Computed values

| crystal | symmetry | functional | remark | E_form [eV atom⁻¹] | expt. |
|---|---|---|---|---|---|
| tetragonal GaGe₂Bi | I4̄2d, no. 122 | PET-OMat-S (machine-learned potential) | - | 0.11 | - |
| tetragonal GaAl₃As₂Sb₂ | P4̄m2, no. 115 | SCAN+rVV10 | - | -0.33 | - |
| orthorhombic Hf₂MnN | Cmcm, no. 63 | DFT-PBEsol | - | -0.85 | - |
| monoclinic BaSr₃Ag₄Sb₄ | C2/m, no. 12 | DFT-PBEsol | - | -0.77 | - |
| monoclinic Sc₂AlGaN₄ | C2/m, no. 12 | SCAN | doubtful: it includes the strain energy of another functional's geometry | -1.45 | - |
| triclinic Zn₆S₂Te₃Se | P1, no. 1 | DFT-PBEsol | - | -0.56 | - |
| tetragonal Cd₅OSe₄ | I4̄m2, no. 119 | r²SCAN+D3(BJ) | - | -0.78 | - |
| cubic CuZnBi | F4̄3m, no. 216 | DFT-PBEsol | - | 0.11 | - |
| monoclinic Sr₂CaAu₃Si₆ | C2/m, no. 12 | DFT-r2SCAN | - | -0.34 | - |
| fluorite-type silicon(IV) oxide | - | PBEsol+D3 | - | -1.86 | SiO2 (phase not stated): formation enthalpy = -910.9 kJ/mol (298.15 K, solid) |
| rhombohedral Y₃ZrCo₆Al₂ | R3m, no. 160 | r²SCAN+rVV10 | - | -0.17 | - |
| monoclinic TiNbAl₆ | C2/m, no. 12 | TM | doubtful: it includes the strain energy of another functional's geometry | -0.43 | - |
| trigonal B₆As₅N | P31m, no. 157 | DFT-r2SCAN | - | -0.08 | - |
| Sc3Ir3Rh3AlGa2 | Imm2 | MACE-MPA-0 (machine-learned potential) | - | -0.93 | - |
| rhombohedral Hf₂Mn₃Ir | R3̄m, no. 166 | DFT-HSE06 | not the ground state | -0.30 | - |
| tetragonal SrLa₂Au | P4mm, no. 99 | DFT-r2SCAN | - | -0.38 | - |